Calculated properties

compound	space group	case	theory	remark	result
Fe2PdAl2B2	Cmmm	-	HSE06 hybrid DFT	-	density of states within about 0.2 eV of the Fermi level 0.217 states/eV per atom; spin polarisation near the Fermi level -13.65 %; largest spin moment on one atom 2.011 μB
MgYRh2Sn2	P-3m1	-	DFT-LDA	-	density of states within about 0.2 eV of the Fermi level 0.459 states/eV per atom
Mo2GaC MAX phase	P63/mmc	-	TM	-	density of states within about 0.2 eV of the Fermi level 0.567 states/eV per atom
Hf3Si	Pmmn	-	rSCAN	-	density of states within about 0.2 eV of the Fermi level 0.512 states/eV per atom
Co7Ir	P4/mmm	-	DFT-LDA	-	density of states within about 0.2 eV of the Fermi level 1.537 states/eV per atom; spin polarisation near the Fermi level -63.67 %; largest spin moment on one atom 1.731 μB
ScTe	P63/mmc	+0.75% biaxial strain in the (10-10) plane	rSCAN	-	density of states within about 0.2 eV of the Fermi level 0.601 states/eV per atom
Co5Al	P4/mmm	-	rev-vdW-DF2	-	density of states within about 0.2 eV of the Fermi level 1.096 states/eV per atom; spin polarisation near the Fermi level -63.28 %; largest spin moment on one atom 1.650 μB
Co2Ga2Ge	P-3m1	-1% equibiaxial strain in (0001)	r2SCAN meta-GGA	-	density of states within about 0.2 eV of the Fermi level 0.607 states/eV per atom; energy relative to the unstrained cell 2.864 meV/atom; mean in-plane stress, positive in tension -3.471 GPa
UReB3	P6_3/mmc	+2.4% equibiaxial strain in (0001)	r2SCAN+SOC	-	density of states within about 0.2 eV of the Fermi level 0.908 states/eV per atom; energy relative to the unstrained cell 25.48 meV/atom; mean in-plane stress, positive in tension 14.07 GPa
LaAgO3	Pm-3m	-	MS-PBEl	-	density of states within about 0.2 eV of the Fermi level 0.172 states/eV per atom
K2RuF6	P-3m1	-	PBEsol+SOC	-	density of states within about 0.2 eV of the Fermi level 0.761 states/eV per atom; largest spin moment on one atom 1.491 μB; largest orbital moment on one atom, in size 0.238 μB
Sc2O	P-3m1	-	SCAN+rVV10	-	density of states within about 0.2 eV of the Fermi level 0.888 states/eV per atom; mean Fermi velocity 2.721 10⁵ m/s
WAu5	Cmmm	-	HISS	-	density of states within about 0.2 eV of the Fermi level 0.403 states/eV per atom
Si2C3	Imm2	at a pressure of 3 GPa	optB88-vdW	-	density of states within about 0.2 eV of the Fermi level 0.147 states/eV per atom
Co2Mg3	P-3m1	-	rMS-RPBEl	-	density of states within about 0.2 eV of the Fermi level 0.681 states/eV per atom; spin polarisation near the Fermi level -35.49 %; largest spin moment on one atom 1.585 μB
MgIn2	I4/mmm	+4.5% uniaxial strain along [110]	r2SCAN meta-GGA	-	density of states within about 0.2 eV of the Fermi level 0.413 states/eV per atom; mean Fermi velocity 12.02 10⁵ m/s; uniaxial stress, positive in tension 1.153 GPa
Mg6CuGa2	P-62m	-	MS1	-	density of states within about 0.2 eV of the Fermi level 0.379 states/eV per atom
Sn6CSe2	C2/m	-	r2SCAN meta-GGA	-	density of states within about 0.2 eV of the Fermi level 0.325 states/eV per atom
CaRuPb2O6	R-3	-	mBEEF	-	density of states within about 0.2 eV of the Fermi level 0.209 states/eV per atom; spin polarisation near the Fermi level 95.17 %; largest spin moment on one atom 1.552 μB
Co3AlCu3	Imm2	-	DFT-LDA	-	density of states within about 0.2 eV of the Fermi level 0.865 states/eV per atom; spin polarisation near the Fermi level -52.53 %; largest spin moment on one atom 1.451 μB
Fe3Co3Cu4	P3m1	keeping the Fe3Co3Pd4 lattice	r2SCAN meta-GGA	-	density of states within about 0.2 eV of the Fermi level 0.804 states/eV per atom; spin polarisation near the Fermi level -62.04 %; largest spin moment on one atom 3.056 μB
Pd2Pb	P6_3/mmc	+2% equibiaxial strain in (0001)	MS-B86bl	doubtful: the average over energy may be far from the value at the Fermi level itself, and can even change the other way	density of states within about 0.2 eV of the Fermi level 0.497 states/eV per atom
Mg2Co2Si	P4/mbm	-	HSE06 hybrid DFT	-	density of states within about 0.2 eV of the Fermi level 0.322 states/eV per atom
ruthenium(III) iodide	P6_3/mcm	+3% shear, axes [0001] and [1-100]	HSE06+D3(BJ)	doubtful: the cells may be in different spin or electronic states, so their differences needn't come from the stated change	density of states within about 0.2 eV of the Fermi level 0.157 states/eV per atom
CaCu4As2	R-3m	-	OFR2	-	density of states within about 0.2 eV of the Fermi level 0.205 states/eV per atom
Zr3Ta3Ir2	Pmm2	-	GGA-PBEsol	-	density of states within about 0.2 eV of the Fermi level 0.747 states/eV per atom
MgScTa	I4mm	on the lattice of MgScZr	r2SCAN meta-GGA	-	density of states within about 0.2 eV of the Fermi level 0.859 states/eV per atom; mean Fermi velocity 3.115 10⁵ m/s; elastic constant C11 99.18 GPa; elastic constant C12 -3.65 GPa; elastic constant C13 48.44 GPa; elastic constant C33 35.23 GPa
YbNiIn2	Cmcm	-	rMS-RPBEl	-	density of states within about 0.2 eV of the Fermi level 0.433 states/eV per atom
PtCo8	I4/mmm	-	GGA-PBEsol	-	density of states within about 0.2 eV of the Fermi level 1.080 states/eV per atom; spin polarisation near the Fermi level -66.22 %; largest spin moment on one atom 1.660 μB
Pb2NbO4	I4/mmm	-	SCAN+rVV10	-	density of states within about 0.2 eV of the Fermi level 0.371 states/eV per atom
Cu5Sn	Cmmm	at a pressure of 16 GPa	r2SCAN meta-GGA	-	density of states within about 0.2 eV of the Fermi level 0.259 states/eV per atom
BaAu3Ga	I4mm	-	WC	-	density of states within about 0.2 eV of the Fermi level 0.452 states/eV per atom